## gas-phase formation of RuH(O)F3 and SiF(CH3)3 from RuOF4 and SiH(CH3)3 via ligand exchange
ωB97X-D3(BJ) results
Si-F distance (new bond in the second product): 1.62 Å
Si-F Mayer bond order (new bond in the second product): 1.07
Hirshfeld charge on the Si in the second product: 0.45 e

## MgO (space group Fm-3m), Zr on Mg's site, charge +1, spin 1/2, about D4h symmetry, nucleus: Zr with 6 O at 2.10 to 2.18 Å, part of the defect and with the most spin
HSE06 results
remark: hardly checked against measurements for such a metal; much of the isotropic part may be the PAW potential's error; the isotropic part is numerically unsure by about 3 MHz; the orbital term is left out, and may be large; the isotropic part lacks core polarization
principal ⁹¹Zr hyperfine value (smallest in size): 107 MHz
principal ⁹¹Zr hyperfine value (middle in size): 107 MHz
principal ⁹¹Zr hyperfine value (largest in size): 183 MHz

## C2H6 adsorbed on Al/Cu-terminated η2-CuAl(001) (axes b < c < a)
rev-vdW-DF2 results
remark: this method missed its lab check on binding energies
harmonic free energy of adsorption at 10 Pa (200 °C): 0.71 eV
harmonic free energy of adsorption at 10 Pa (300 °C): 0.89 eV
harmonic free energy of adsorption at 10 Pa (400 °C): 1.07 eV

## (CH3)3CNH2(ads) → (CH3)3CNH(ads) + H(ads) on acetylacetonate-covered Mo(110) (2.3 ligands/nm²), 1.75 nm² cell, acac: acetylacetonate
harmonic transition-state theory on RPBE//rev-vdW-DF2 results
remark: the layer has a lower arrangement that the search missed; the barrier may be too high, as the path starts above the reactants' lowest state; may be too fast, as any rise to the separated fragments isn't counted; the reactant is unbound in this method, so this means little
log10 of the forward rate constant in s⁻¹ (200 °C): -0.3
log10 of the forward rate constant in s⁻¹ (300 °C): 2.1
log10 of the forward rate constant in s⁻¹ (400 °C): 3.7

## La/Nb co-substituted Pca2₁ ZrO2 (La on 6.25% of cation sites, Nb on 6.25% of cation sites), clamped to the polar phase's (001) plane at -2% biaxial strain, in its own lowest orientation, one quasi-random Zr28La2Nb2O64 cell
LDA results
remark: not checked against measurements
energy relative to the polar Pca21 film: -22.9 meV per formula unit

## bare (111)-oriented gold surface, N atom (in C2H6N; bonded to 2 C, and to 2 Au of the surface) of the adsorbed product of the step SiMe3(NMe2) → SiMe3* + NMe2*, coverage 0.86 per nm²
RPBE ΔSCF on r²SCAN+rVV10 geometries results
remark: not checked against measurements; the real surface's full reconstruction is left out; the product may have lower forms
core-level N 1s binding-energy shift (relative to N bonded to 2 C and Si in gaseous SiMe3(NMe2), after adding the adsorbate-free surface's work function): -1.27 eV

## bare TiN (100) substrate, C atom (in C6H14N; bonded to H, N and 2 C; one of 2 alike) of the adsorbed product of the step SiH3* → SiH2* + H* (earlier: SiH3(NiPr2) dissociates at its bond to NiPr2), coverage 0.86 per nm²
RPBE ΔSCF on r²SCAN+rVV10 geometries results
remark: its lab check passed, but had no case like this; the product may have lower forms; the hole is probably overscreened in this small cell
core-level C 1s binding energy (from the Fermi level, calibrated to one measured line): 286.21 eV

## LiF (1 1 1) surface (space group Fm-3m, cubic), 16.1 Å slab, with a stepped cut in a cell of 5.64 × 5.64 Å at 60°, on one of the slab's two faces, for the F atom 0.87 Å below the outermost atom
r2SCAN results
remark: a lower structure may be missing; may depend on the slab's thickness
Bader charge: -0.91 e
shortest F-Li distance: 1.784 Å

## Ir(acac)3 adsorbed on Ir(111) precovered with 15.5 Zn per nm², 1.61 nm² cell, acac: acetylacetonate
RPBE//rev-vdW-DF2 results
remark: the same calculation in rev-vdW-DF2 missed its lab check on clean surfaces
adsorption energy (negative if bound): 0.24 eV

## Co/Si-terminated CoSi(100) with one Co atom 0.1 Å below the surface replaced by Sc, Sc relaxes off the site
BEEF-vdW on rescaled rev-vdW-DF2 geometries results
remark: the same calculation in rev-vdW-DF2 missed its lab check on pure metals
segregation energy (from the like site 4.3 Å deep, negative if this site is favored): -2.41 eV

## reaction producing Ga(OH)2(NH2)(H2O) plus GaF2(OH)(H2O) from Ga(OH)2(NHGaF2(H2O))(H2O) and H2O in aqueous medium, undissociated molecules at 1 mol/L in pure water, no explicit solvent
ωB97M-V/C-PCM//B3LYP-D4 results
remark: checked against only a few measurements
Gibbs energy of reaction at 25 °C: 2.5 kJ/mol

## α-cristobalite SiO2(101) with 4.9 single silanols per nm², reaction O-Ta(NMe2)4* → O-Ta(NMe2)2(NMeCH2)* + HNMe2 (hydrogen transfer between ligands; following O-H* + Ta(NMe2)5 → O-Ta(NMe2)4* + HNMe2; the grafted Ta is bonded to one O of the surface), 1.63 nm² cell
HSE06-D3(BJ)//r²SCAN+rVV10 results
lowest unoccupied level of the slab (after the step, with any gaseous product gone, relative to vacuum): -0.94 eV